MoN/Cd2SeTe(110) contact by r²SCAN with HSE06 band edges (remark: this method failed a lab check: a barrier's change between two contacts on one III–V crystal; this method failed a lab check: a barrier's change between two nitrides or other such compounds on Si or Ge) → φ_Bn 0.08 eV, φ_Bp 1.01 eV
Sn(100) on Si3N4(10−10) (β-silicon nitride structure) by r²SCAN+rVV10 → interface spacing 2.23 angstrom
Sb_Si at the SiO2/Si(001) interface, interface model with a dimer, 1.69×10¹⁴ per cm² by DFT-r2SCAN (remark: a nearly equal site gives another shift; includes band bending; an idealized interface; this method failed its lab check) → ΔV_dopant (electron energy, SiO2 − Si) -0.62 eV
Mo(110)–K-ended KMgF3(001) interface by r²SCAN+rVV10 with HSE06 band edges → φ_Bn 5.35 eV